First-principles data

compound  theory  remark  energy change on exchange with a surface atom [eV]
a single Ir adatom on Cu(110)  r²SCAN+rVV10  the adatom is metastable, as it's lower once it enters or rearranges the surface  -0.635